Q: What does DFT-r2SCAN give for FeNNb (P4/nmm, No. 129)?
A: The interband ε2 averaged over 800–2500 nm is 23.

Q: What does DFT-r2SCAN give for AlHfPd5 (P4/mmm, No. 123)?
A: The interband ε2 averaged over 800–2500 nm is 8.4.

Q: What does DFT-r2SCAN give for Ti5GeSb2 (I4/mcm)?
A: The interband ε2 averaged over 800–2500 nm is 35.

Q: What does DFT-r2SCAN give for As2CuHf (P4/nmm, No. 129)?
A: The interband ε2 averaged over 800–2500 nm is 24.

Q: What does DFT-r2SCAN give for Mo3Nb (P4/mmm, No. 123)?
A: The interband ε2 averaged over 800–2500 nm is 30.

Task: estimate the DFT-r2SCAN result for LaCuAgSi2 (I-4m2).
Answer: interband ε2 averaged over 800–2500 nm 20

Task: estimate the DFT-r2SCAN result for GeNiSiZr2 (C2/m, No. 12).
Answer: interband ε2 averaged over 800–2500 nm 29

Q: What does DFT-r2SCAN give for Hf5InRh6 (Immm, No. 71)?
A: The interband ε2 averaged over 800–2500 nm is 34.

Q: What does DFT-r2SCAN give for Fe5TaV4 (P4/mmm, No. 123)?
A: The interband ε2 averaged over 800–2500 nm is 37.

Q: What does DFT-r2SCAN give for Au5Cu (C2/m, No. 12)?
A: The interband ε2 averaged over 800–2500 nm is 7.4.

Task: estimate the DFT-r2SCAN result for Ba2Pt5Au12 (R-3m).
Answer: interband ε2 averaged over 800–2500 nm 29

Task: estimate the DFT-r2SCAN result for Ag4Zn5 (I4/mmm, No. 139).
Answer: interband ε2 averaged over 800–2500 nm 14

Q: What does DFT-r2SCAN give for AlLa2Rh2 (C2/c, No. 15)?
A: The interband ε2 averaged over 800–2500 nm is 41.

Task: estimate the DFT-r2SCAN result for PtRh2Ru (R-3m, No. 166).
Answer: interband ε2 averaged over 800–2500 nm 101

Task: estimate the DFT-r2SCAN result for Ti2CrGe2 (P4/mbm).
Answer: interband ε2 averaged over 800–2500 nm 27

Q: What does DFT-r2SCAN give for Ir2PtRh (R3m, No. 160)?
A: The interband ε2 averaged over 800–2500 nm is 94.